formula & space group & theory & remark & average nearest-neighbor distance [angstrom] \\
\hline
rhombohedral sodium niobate & R3c & DFT-LDA & doubtful & 1.984 \\